Calculations on Zr4PtGa intermetallic in No. 124 with r²SCAN yield a Ga quadrupolar coupling constant CQ (absolute value) of 28.5 MHz and a highest nuclear quadrupole resonance frequency of gallium of 14.2 MHz.

With r²SCAN, we obtain for the barium europium gallium oxide BaEuGa4O8 in No. 44 a site-projected magnetic moment of Eu of 6.65 Bohr magnetons.